Computed values

## HfO2(-111) (monoclinic, clean surface), surface O atom (bonded to 2 Hf, and to Si of the adsorbate; 0.1 Å above the adsorbate-free surface's top heavy atom) beside reacted SiMe2(NMe2)2 (split into C4H12NSi (on Hf and O) and C2H6N (on Hf)), coverage 0.76 per nm²
r²SCAN+rVV10 results
remark: other products may be lower
shortest O-Hf bond distance: 2.12 Å
maximum bond distance r_max(O–Hf): 2.25 Å
length of the O-Si bond to the adsorbed species: 1.63 Å